Calculated properties

## SiHF* → SiH* + F* on the Si-terminated (10-11) surface of hexagonal MoSi$_{2}$
harmonic transition-state theory on RPBE//rev-vdW-DF2 results
log10 k$_{fwd}$ (s⁻¹) at 200 °C: 8.0
log10 k$_{fwd}$ (s⁻¹) at 300 °C: 8.7
log10 k$_{fwd}$ (s⁻¹) at 400 °C: 9.2
log₁₀(k_−1/s⁻¹), reverse step, per site with θ = 1 for each reacting adsorbate, T = 300 °C: 7.3

## the reaction Mo(N(CH3)2)4* → Mo(CH3NCH2)(N(CH3)2)3* + H* on Mo(110) precovered with 4.6 H per nm², 1.75 nm² cell
harmonic transition-state theory on optB88-vdW//rev-vdW-DF2 results
remark: the same calculation in rev-vdW-DF2 missed its lab check on clean surfaces' barriers; may be too fast, as any rise to the separated fragments isn't counted
log10 k$_{fwd}$ (s⁻¹) at 200 °C: 9.5
log10 k$_{fwd}$ (s⁻¹) at 300 °C: 10.1
log10 k$_{fwd}$ (s⁻¹) at 400 °C: 10.5
log10 of the reactive uptake coefficient at 300 °C, excluding site blocking by the layer: 0.0

## the reaction IrF6* + AlH2* → IrF5* + AlH2F* on Ir(111)
harmonic transition-state theory on RPBE//rev-vdW-DF2 results
remark: a bond is so stretched that an adsorbate may be little more than its pieces; a lower path, on which other bonds change too, may exist
log10 of the forward rate constant in site⁻¹ s⁻¹ at 200 °C and unit coverages: 5.4
log10 of the forward rate constant in site⁻¹ s⁻¹ at 300 °C and unit coverages: 6.6
log10 of the forward rate constant in site⁻¹ s⁻¹ at 400 °C and unit coverages: 7.4
log₁₀(k_−1/s⁻¹), reverse step, per site with θ = 1 for each reacting adsorbate, T = 300 °C: -17.7

## decomposition of surface-bound CH$_{2}$C(O)CHC(CH$_{2}$)O to surface-bound CH$_{2}$C(O)CHC(CH)O and hydrogen adatom on Ru(0001)
harmonic transition-state theory on optB88-vdW//rev-vdW-DF2 results
remark: the same calculation in rev-vdW-DF2 missed its lab check on barriers
log10 k$_{fwd}$ (s⁻¹) at 200 °C: 3.3
log10 k$_{fwd}$ (s⁻¹) at 300 °C: 5.0
log10 k$_{fwd}$ (s⁻¹) at 400 °C: 6.3
log₁₀(k_−1/s⁻¹), reverse step, per site with θ = 1 for each reacting adsorbate, T = 300 °C: 8.4

## reaction CoCp2* → Co(cyclo[CCHCHCHCH])(Cp)* + H* on Co/Si-terminated CoSi(100) precovered with 20.5 Co per nm², simulation cell of 1.56 nm² in the surface plane
harmonic transition-state theory on rev-vdW-DF2 results
remark: this method missed its lab check on clean surfaces' barriers; it may split as it lands; may be too fast, as any rise to the separated fragments isn't counted
log10 k$_{fwd}$ (s⁻¹) at 200 °C: 10.8
log10 k$_{fwd}$ (s⁻¹) at 300 °C: 11.2
log10 k$_{fwd}$ (s⁻¹) at 400 °C: 11.5

## step Si$_{2}$H$_{6}$* + Cl* → SiH$_{3}$SiH$_{2}$* + HCl* on Rh(111) with a preadsorbed Cl coverage of 4.0 nm⁻², simulation cell of 1.01 nm² in the surface plane
harmonic transition-state theory on RPBE//rev-vdW-DF2 results
remark: it may split as it lands; the path may rise further; only an estimate, as no saddle converged; further bonds break past the saddle
log10 of the forward rate constant in site⁻¹ s⁻¹ at 200 °C and unit coverages: 12.1
log10 of the forward rate constant in site⁻¹ s⁻¹ at 300 °C and unit coverages: 12.1
log10 of the forward rate constant in site⁻¹ s⁻¹ at 400 °C and unit coverages: 12.1

## dissociation of adsorbed SiH$_{3}$N(CH$_{3}$)$_{2}$ into adsorbed N(CH$_{3}$)$_{2}$ and SiH$_{3}$ on Si-terminated C49 TiSi$_{2}$(021) (lattice parameters a < c < b)
harmonic transition-state theory on optB88-vdW//rev-vdW-DF2 results
remark: the same calculation in rev-vdW-DF2 missed its lab check on barriers; the surface itself rearranges; the barrier may be too low, as DFT didn't follow the whole path
log10 k$_{fwd}$ (s⁻¹) at 200 °C: 7.9
log10 k$_{fwd}$ (s⁻¹) at 300 °C: 8.9
log10 k$_{fwd}$ (s⁻¹) at 400 °C: 9.6
log₁₀(k_−1/s⁻¹), reverse step, per site with θ = 1 for each reacting adsorbate, T = 300 °C: 2.4
common logarithm of the reaction probability per molecule striking the surface from the gas at 300 °C: -0.5

## SiHCl$_{3}$* → SiHCl$_{2}$* + Cl* on Si-terminated HfSi(210) (b < c < a)
harmonic transition-state theory on r2SCAN+rVV10//rev-vdW-DF2 results
remark: the same calculation in rev-vdW-DF2 missed its lab check on barriers; the barrier may be too low, as DFT didn't follow the whole path; it probably has a faster way to split
log10 k$_{fwd}$ (s⁻¹) at 200 °C: 10.6
log10 k$_{fwd}$ (s⁻¹) at 300 °C: 10.9
log10 k$_{fwd}$ (s⁻¹) at 400 °C: 11.1
log₁₀(k_−1/s⁻¹), reverse step, per site with θ = 1 for each reacting adsorbate, T = 300 °C: 2.9
common logarithm of the reaction probability per molecule striking the surface from the gas at 300 °C: 0.0